DFT results

* Sc3InN4 [Pm-3m], -2.4% biaxial strain in the (001) plane, other dimensions held: mBJ (remark: doubtful: the result may have an error that comes from the set-up or the analysis) CBM effective mass 0.43 mₑ
* ordered SrSe₀.₂₅S₀.₇₅ [Pm3̄m, cubic]: MACE-MPA-0 (machine-learned potential) (remark: without LO-TO splitting) maximum zone-center phonon frequency (no LO-TO splitting) 179 1/cm
* Ga5P2As2Sb [Cm], -3% biaxial strain in the (001) plane: PBEsol+D3(BJ) reciprocal of the direction-averaged inverse hole effective mass 0.235 mₑ
* white tin (Sn), uniaxial strain ∥ [110]: -0.8%: GFN1-xTB (tight binding) (remark: without LO-TO splitting) maximum zone-center phonon frequency (no LO-TO splitting) 210 1/cm [expt.: unstrained Sn (β-Sn, I41/amd): highest zone-centre phonon 132.5 cm⁻¹ (Γ5 mode, neutron scattering)]
* HfTiGe2 [Cmmm], +1.5% biaxial strain in the (100) plane: PET-MAD-S 1.6 (machine-learned potential) average volume per atom 17 Å3/atom
* magnesium cadmium manganese telluride (MgCd₂Mn₃Te₆) [P4/mmm, tetragonal], under 2 GPa pressure: MACE-MPA-0 (machine-learned potential) average volume per atom 25 Å3/atom
* indium gold antimonide (InAu₂Sb₃) [P3m1, trigonal], under 1.5 GPa pressure: LDA density of states within about 0.2 eV of the Fermi energy 0.509 states/eV per atom
* ordered Sr₀.₅Ca₁.₅HgSn [P4̄m2, tetragonal], uniaxial strain ∥ [001]: +1.5%: PBE uniaxial normal stress (compression negative) 0.931 GPa